laitakarite (Bi4Se3) | r2SCAN+D4 | photon-energy span of the hyperbolic band 0.00 eV | chroma 7 | L* colour parameter 76 | CIE a* -1 | color coordinate b* -7 | solar-weighted absorptance of a planar surface 49 %
ScTiNi2Sn2 [R3m] | r²SCAN | photon-energy span of the hyperbolic band 0.00 eV | chroma 2 | L* colour parameter 76 | CIE a* -2 | color coordinate b* 1 | minimum plasma frequency over polarization directions 2.14 eV